Computed values

r2SCANh run on MgTc(BO₃)₂ (R-3) (remark: the magnetic order is undecided) finished: largest atomic moment = 1.82 μB, magnetisation = 0.00 T, lead of parallel spins over the best other order = -1 meV per magnetic atom
r2SCAN run on Fe-Co-Ni compound Fe₅Co₂Ni (P4/mmm) finished: bulk modulus = 193 GPa
r2SCAN run on Zr-Ir compound ZrIr (Cmcm) finished: root-mean-square Fermi velocity = 6.13 10⁵ m/s, plasma frequency along a = 5.78 eV, plasma frequency along b = 2.41 eV, plasma frequency along c = 3.86 eV
r2SCAN+rVV10 run on MgGe₃Se₆ (R3) finished: bulk modulus = 34 GPa
HSE06 run on Li₂BeS₂ (lithium beryllium sulfide) (I-42d) finished: net moment = 0.00 μB/atom
HSE06+D3 run on GaTeBr (Pnnm) finished: calculated least direct gap = 2.97 eV, density = 5.17 g/cm³, energy above competing phases = -41 meV/atom; vs experimental value: GaTeBr (phase not stated): density = 4.83 g/cm³
r2SCAN run on Ta2GaC MAX phase (P63/mmc), (10-10) surface finished: work function = 3.99 eV
r2SCAN run on Mg3VO2N2 (R-3m) finished: least plasma energy over polarisations = 0.02 eV, ratio of the second-greatest to the greatest of the three principal plasma energies = 1, share of sunlight that a flat surface absorbs = 72 %, transmittance of daylight through a film 200 nm thick = 17 %, plasmonic quality −ε1/ε2 at 555 nm = 0.00, reflectance at 555 nm = 18 %
HSE06 run on Li₂Cu₄TiWTe₈ (I-4m2) finished: energy of formation = -0.46 eV/atom
r2SCAN+rVV10 run on ZnInPS (R3m) finished: density = 4.45 g/cm³, energy above competing phases = 69 meV/atom, cohesive energy = 3.33 eV/atom
AMSET without the carriers' screening of phonons (r2SCAN's bands fitted to HSE06's, with spin-orbit coupling) run on MgGe₃Te₄ (R3m), temperature: 600, bands: hse06, carriers: holes, doping: 19 finished: Seebeck coefficient with 10¹⁹ holes per cm³ at 600 K by AMSET = 297 μV/K, peak power factor with holes at 600 K by AMSET = 38.2 μW/(cm K²), peak power factor with holes at 600 K by AMSET along the best axis = 42.5 μW/(cm K²), ratio of the best axis's peak power factor with holes at 600 K by AMSET to the worst axis's at that doping = 1.4, peak figure of merit with holes at 600 K for an assumed lattice = 0.98
HSE06 run on Os3Al2Ge2Si (P-4n2) finished: calculated band gap = 1.31 eV
r2SCAN+U run on infinite-layer SrCuO2 (P4/mmm) finished: largest atomic moment = 0.54 μB, magnetisation = 0.00 T
r2SCAN run on TiNb₂AlB₈ (titanium niobium aluminum boride) (P6/mmm) finished: resistivity at 300 K of a square wire 8 nm wide in r2SCAN, with any correction for spin-orbit coupling = 25.9 μΩ cm, Drude lifetime of the electrons at 300 K in r2SCAN, with any correction for spin-orbit coupling = 15.2 fs, phonon-limited resistivity at 77 K by Ziman's formula in r2SCAN, with any correction for spin-orbit coupling = 0.70 μΩ cm, plasma energy in r2SCAN, with any correction for spin-orbit coupling = 5.18 eV, rise of the phonon-limited resistivity with temperature at 300 K in r2SCAN, with any correction for spin-orbit coupling = 0.480 % per K, ratio of the highest to the lowest resistivity by direction in r2SCAN, with any correction for spin-orbit coupling = 1.22
r2SCAN+U run on Ba₈Fe₇GaSi₄O₂₈ (P2) finished: shear modulus = 37 GPa, Young's modulus = 97 GPa
a fit to the RPA's screening (on r2SCAN's bands) run on WSi₂N₄ (R3m) finished: inverse range of the screening = 1.43 Å⁻¹